Simulation summary

| Formula | Space group | System | Theory | Remark | Distance from the vacant site to Al (the 2 nearest Al) [Å] | Distance from the vacant site to Al (the 3rd to 4th nearest Al) [Å] |
|---|---|---|---|---|---|---|
| AlSb | F-43m | vacancy on Sb's site, charge +1 | GGA-PBEsol | a lower structure may have been missed; this charge state may not be the stable one | 2.11 | 3.13 |